formula & case & theory & remark & energy barrier for migration along [0 0 1] [eV] \\
\hline
rutile tin dioxide & interstitial Ti diffusion, q = +3, unpaired electrons: 1 & HSE & At the lowest form or the saddle a carrier is only weakly bound, and spreads over much of the supercell & 0.95 \\